DFT results

A neutral vacancy on the silicon sublattice in tetragonal ScRhIrSi2 (I-4m2) (μ_Si at the Si-rich limit) was studied in r2SCAN meta-GGA, where its ΔEf without atomic relaxation equals 3.60 eV and its variation of the total magnetic moment equals 0.0 Bohr magnetons.